Simulation summary

## otherwise clean GaAs(111)A-2×2, reaction AsH2C(CH3)3(g) + CH3* → AsHC(CH3)3* + CH4(g) (exchange with a surface group; the molecule's H atom bonds to the surface group's C atom, and the rest of the molecule stays on the surface) at a surface Ga atom, a neighbouring As bears H, 1.66 nm² cell
r2SCAN+rVV10 results
zero-point energy correction to the activation energy from the adsorbed state: -0.08 eV
ΔZPE of the transition state relative to the separated reactants: -0.06 eV
change in zero-point energy on adsorption, before reaction: 0.02 eV
change in zero-point energy from the separated reactants to the separated products: 0.04 eV

## Si(100)-(2×1):H with H–Si–Si–H dimers, surface Si atom (bonded to 4 Si, and to Cu of the adsorbate; 1.1 Å below the adsorbate-free surface's top heavy atom) beside the adsorbed product of the step Si-H* + Cu(dmap)2 → Si-Cu(dmap)* + Hdmap (dmap = 1-dimethylamino-2-propoxo), coverage 0.85 per nm²
r2SCAN+rVV10 results
remark: the product may have lower forms
Si-Si bond length (min): 2.37 Å
longest Si–Si bond: 2.43 Å
distance from surface Si to the bonded Cu atom of the adsorbate: 2.41 Å

## Si(SiH₃)₃-Br + HF₂⁻ (Si-Br cleavage in water, cluster model of halogen-etched Si), 6 further explicit waters, etchant at 1 mol/L, associative path
ωB97M-V/C-PCM//B3LYP-D4 results
remark: this method missed its lab check
ΔG of the reactant complex vs. separated reactants (25 °C): 22.2 kJ mol⁻¹
relative Gibbs energy of TS1 (Si-F formation, 25 °C, separated reactants taken as zero): 24.4 kJ mol⁻¹
ΔG(INT) vs. separated reactants (adduct, 25 °C): -21.7 kJ mol⁻¹
ΔG(separated reactants → product complex) at 25 °C: -17.0 kJ mol⁻¹

## CH₃CH₂CHC adsorbed on the Al/Cu-terminated (001) surface of η2-CuAl, indexed with b < c < a
RPBE//rev-vdW-DF2 results
remark: the same calculation in rev-vdW-DF2 missed its lab check
formation energy w.r.t. CH₄(g) + H₂(g): 5.10 eV

## LaF₃ (0001) surface, ligand transfer F* + SiF2Cl2 → Cl* + SiF3Cl, which hands Cl to a top La atom (originally bonded to 9 F), 1.33 nm² cell
rev-vdW-DF2//r2SCAN+rVV10 results
remark: r2SCAN+rVV10 missed its lab check on barriers; a higher saddle may lie on the way; a more strongly bound state lies off this path; other bonds change too
effective activation energy E_a,eff (largest uphill climb from any state to a later one, desorption included): 0.40 eV

## IrCl(CO)₃(ads) → IrCl(CO)₂(ads) + CO(ads) on Al-covered Ir(111), initial Al coverage 11.6 atoms nm⁻², 1.03 nm² cell
RPBE//rev-vdW-DF2 results
remark: the surface itself rearranges; an adsorbed state may be short-lived; it may split as it lands; the search may have missed a lower arrangement of the layer; the path may rise further; only an estimate, as no saddle converged; further bonds break past the saddle
activation energy from the adsorbed reactant: 1.58 eV

## polar orthorhombic (Pca21) Hf0.5Zr0.5O2 with Gd on 12.5% of the cation sites and compensating vacancies on 3.12% of the O sites, clamped to the polar phase's (001) plane at 0% biaxial strain, in its own lowest orientation, one quasi-random Hf14Zr14Gd4O62 cell
DFT (r2SCAN) results
remark: not checked against measurements
pseudocubic short-axis length: 5.098 Å
intermediate axis length of the pseudocubic unit cell: 5.152 Å
long-axis lattice parameter of the pseudocubic cell: 5.285 Å

## Ta-terminated (0001) face of θ-TaN, ordered monolayer of the carboxylic acid C7H6O2 (R-COOH → RCOO* + ½ H2, R = phenyl), 3.36 molecules per nm², 1 per cell
optB88-vdW on rev-vdW-DF2 geometries results
remark: this kind of calculation missed its lab check; such changes were mostly too negative; noisy by about 0.05 eV; a carboxylate has bent over, and binds through its carbon too
work function shift relative to the uncoated surface: -1.90 eV

## otherwise clean Ge(001)-2×1, strained by +1.5% in its plane, reaction SiH2Cl* → SiH2* + Cl* (decomposition of an adsorbed fragment; the group's Cl moves to a surface Ge atom that is three or more bonds from its site, and its Si atom bonds to a surface Ge atom that is two bonds from its site) at the two atoms of one dimer (Ge-SiH2Cl and Ge-Cl), 2.64 nm² cell
rev-vdW-DF2//r2SCAN+rVV10 results
remark: not checked against measurements; a state with two lone dangling bonds may have a lower, spin-polarized form
reaction energy (negative = exothermic): 0.62 eV

## reaction of H₃PO₄ with the germanium silicate model compound GeF₃-OSi(OH)₃ to break the Ge–O bond under aqueous conditions, 3 further explicit waters, etchant at 1 mol/L, associative path
r2SCAN-D4/SMD//B3LYP-D4 results
remark: this method missed its lab check; in ωB97M-V/SMD it lies below a neighboring minimum, so is no barrier from that side
ΔG‡ of TS4 (H transfer) measured from the separated reactants at 25 °C: -55.5 kJ mol⁻¹
ΔG(TS5) vs. separated reactants (H transfer, 25 °C): -52.8 kJ mol⁻¹

## interstitial La in amorphous W₂C, relaxed from the largest voids, mean over sites
DFT (r2SCAN) results
remark: a learned potential made the glass
Bader charge of La at the transition state of the easiest hop: 1.24 e
Bader volume of La at the transition state of the easiest hop: 18.1 Å^3
La magnetic moment at the saddle point of the easiest hop: 0 μB
distance between La and the closest neighboring atom at the saddle point of the lowest-barrier jump: 2.42 Å

## bare (010) face of beta-Ga₂O₃, surface Ga atom (bonded to 5 O; 1.7 Å below the adsorbate-free surface's top heavy atom) beside the adsorbed product of the step TiCl4 → TiCl3* + Cl*, coverage 0.73 per nm²
PBEsol ΔSCF on r2SCAN+rVV10 geometries results
remark: its lab check passed, but had no case like this; the surface is metastable, as it has a lower form; the product may have lower forms
binding energy offset of the gallium 2p3/2 photoemission peak from the substrate's own peak: 0.72 eV

## amorphous oxide of In and Ga in the atomic ratio 1:2, O atom (bonded to 2 In and 1 Ga; to 1 In and 2 Ga without the defect; 3.30 Å from the defect) at an O vacancy with one H 4.3 Å away (charge +1; as H on metal; the missing O was bonded to 1 In and 2 Ga; the metals nearest to the vacant site are Ga at 1.9 Å, In at 2.0 Å, Ga at 2.3 Å, In at 2.9 Å and Ga at 3.5 Å)
DFT (r2SCAN) results
remark: not checked against measurements; a learned potential made the glass; without the cell's charged background, about 0.2 eV higher per unit of positive charge; with the core hole its sign may differ
initial-state O 1s core-level binding energy shift relative to the O average in the defect-free film: 0.21 eV
initial-state oxygen 1s core-electron binding energy minus that of the same atom without the defect: 0.25 eV

## cleavage of the Si-O bond of Si(SiH₃)₃-OH, a cluster model of silicon, by H₂O in aqueous solution, 3 further explicit waters, in pure water, an alternative to the lowest path found, associative path
r2SCAN-D4/SMD//B3LYP-D4 results
remark: this method missed its lab check
Gibbs energy of activation at 25 °C taken as the largest increase from the reactants or any preceding minimum: 97.2 kJ mol⁻¹

## zinc-blende GaP in F-43m, Au migration by the interstitial mechanism, path: the lowest for long-range travel, charge +1
DFT (PBEsol) results
remark: a rival form or path lies close; not checked against measurements
lowest principal component of the activation elastic dipole tensor, transition state minus the orientation average of the ground state (positive if the crystal expands): -5.1 eV
intermediate principal value of the saddle-point elastic dipole tensor relative to the orientation-averaged ground state (positive = expansive): -2.1 eV
maximum eigenvalue of the elastic dipole difference P_saddle − ⟨P_gs⟩, with ⟨ ⟩ the average over orientations (positive = expansive): 5.4 eV

## (101) surface of α-cristobalite SiO₂ with 4.9 Q³ silanols/nm², band of the O-H stretch of hydrogen-bonded OH2 bonded to Mg (one mode per cell) at the reacting site before the step Mg-O-H* + Hf(NMe2)4 → Mg-O-Hf(NMe2)3* + HNMe2 (earlier: MgCp2 binds at O-H and loses Cp as CpH, then H2O replaces the grafted group's Cp with OH, releasing CpH), 1.6 nm² cell
r2SCAN+rVV10 results
remark: other bonds also changed, which the equation doesn't show
average length of the stretching bonds: 0.991 Å
bond-parallel Cartesian force constant k_∥ between the two bonded atoms: 36.8 eV/Å²
H···O hydrogen bond distance: 1.69 Å